DFT results

At the rev-vdW-DF2 level, PtSeS (No. 156) shows a density of states within about 0.4 eV of the Fermi level of 0.237 states/eV per atom.

According to GGA-PBE, TaZrSi₄ (No. 6) has a volume of 15.9 Å³/atom.

According to GGA-PBE, the (110) surface of Heusler FeCo2Ge (Fm-3m) (8.0 Å film) has a density of states within about 0.2 eV of the Fermi level of 0.565 states/eV per atom, a spin polarisation near the Fermi level of -14.54 % and a largest spin moment on one atom of 2.881 μB.

According to r²SCAN+rVV10, the (111) surface of α-Sn (Fd-3m) (3.8 Å film, hydrogen-capped) has an ionization potential of 5.07 eV.

At the WC level, the (100) face of AlGa₂AsSb₂ (No. 44) (6.4 Å thick film) shows an electron affinity of 4.61 eV.

According to GGA-PBE, the (110) face of 3C-silicon carbide (slab thickness 4.7 Å, H-passivated) has a theoretical smallest direct gap of 2.865 eV. As measured, bulk SiC (3C, F-43m) has a smallest direct gap of 5.8 eV (X5v-X1c critical point transition, assigned with band calculation, reflectivity).

At the vdW-DF-C09 level, the (010) surface of CaF2 (Pnma) (3.6 Å film) shows a surface energy of 0.66 J/m2. As measured, CaF2 (Fm-3m) has a surface energy of 0.45 J/m² (experimental).

At the r²SCAN level, the (101) face of TiSb₂ (titanium diantimonide) (No. 140) (4.3 Å thick film) shows a mean distance to the nearest neighbour of 2.773 Å, a distance between the film's outermost nuclei of 3.474 Å and a shortest distance between two atoms of 2.772 Å.

According to GGA-PBEsol, the (010) face of Ni₂GeSi (No. 11) (8.4 Å thick film) has a work function of 4.75 eV.

At the r²SCAN level, In₄Ga₃BAl₂Sb₁₀ (No. 5) shows a hole mass (harmonic mean over directions) of 0.076 m_e and an energy of mixing from In2Ga2AlSb5 and In2B2AlSb5 in the C2221 structure of 2.484 meV/atom.

At the PBE0 level, GaBAl₁₀N₁₂ (No. 1) shows a theoretical band gap of 5.77 eV.

At the GGA-PBEsol level, IrMo (No. 187) shows a density of states within about 0.2 eV of the Fermi level of 0.763 states/eV per atom and a mean Fermi velocity of 5.845 10⁵ m/s.